Computed values

r2SCAN meta-GGA run on Mo3ReSi8 [Pmn21] finished: shear elastic modulus = 153 GPa, E-modulus = 369 GPa
r2SCAN+rVV10 run on KBa7Bi2SbTe3 [P1], neutral Te vacancy, Te-rich finished: E_form = 4.64 eV
PBE0 run on Ba27O26Te [Fm-3m] finished: E_form = -2.51 eV atom⁻¹
r2SCAN meta-GGA run on Ba5Nb16O25 [I4/mmm] finished: average surface energy of the equilibrium crystal shape = 0.85 J m⁻², relative area of the most exposed facet family in the Wulff construction = 59 %, particle flatness (Wulff model) = 2.91, elongation ratio of the Wulff shape = 1, sphericity (Wulff construction) = 0.71, formation energy of a 5 nm nanoparticle = -2.540 eV atom⁻¹
the study of a defect (r2SCAN+rVV10, against HSE06's band edges) run on BeHgGe2As4 [I-4], H(i) defect finished: defect formation energy (DFE) with E_F at the center of the band gap, under defect-favoring growth conditions = 1.70 eV
r2SCAN+rVV10 run on SrPbTe2 [R-3m] finished: E_form = -1.24 eV atom⁻¹
GGA-PBEsol run on tellurium dioxide (TeO2) [I41/a] finished: net magnetic moment μ = 0.00 μB per atom
r2SCAN meta-GGA run on Sr2Pd14C [P3m1], treated as non-magnetic finished: atomic volume = 15.9 Å³ per atom
r2SCAN+rVV10 run on Nd11As11Se10 [C2/m] finished: average surface energy of the equilibrium crystal shape = 0.78 J m⁻², relative area of the most exposed facet family in the Wulff construction = 38 %, particle flatness (Wulff model) = 1.48, elongation ratio of the Wulff shape = 1.02, sphericity (Wulff construction) = 0.83, formation energy of a 5 nm nanoparticle = -1.531 eV atom⁻¹
r2SCAN meta-GGA run on Ta4CrSi3 [I4/mcm] finished: density ρ = 11.82 g/cc, decomposition energy (negative if stable) = 22 meV per atom, energy of cohesion = 6.72 eV atom⁻¹, D(E_F) = 0.45 per eV per atom
HSE06 hybrid DFT run on Cs2Rb3Sr2Ta2O8F3 [C2] finished: computed E_gap = 5.08 eV
r2SCAN+rVV10 run on La3RhC4 [C2/m] finished: net magnetic moment μ = 0.00 μB per atom
r2SCANh run on CaLa7Ta7SeO32 [P1] finished: density ρ = 7.44 g/cc, decomposition energy (negative if stable) = 45 meV per atom
r2SCAN meta-GGA run on Ba3GaN3 [P63/m] finished: E_form = -0.70 eV atom⁻¹
r2SCAN meta-GGA run on Ni9Ir2Zn [P-3m1], H(i) defect finished: H binding energy (one added atom) = -0.17 eV, partial atomic volume of a single added H atom = 1.5 Å^3, ΔM_tot of the cell on adding one H atom = -1.04 μ_B, net magnetic moment reduction caused by one added H atom = 1.04 μ_B
DFT-LDA run on LaCo3Al3 [P4/nmm], compare: mixture finished: volume in the local-density approximation = 14.38 Å³ per atom, LDA formation energy = -0.534 eV atom⁻¹, highest LDA on-site magnetic moment = 0.00 μ_B